Calculated properties

Ba6S3Se5Zr (space group Fmm2) / DFT-PBEsol / average electron effective mass: 0.57 m_0
ordered AlAs0.8Sb0.2 (space group R3m) / DFT-PBEsol / enthalpy of formation: -0.35 eV/atom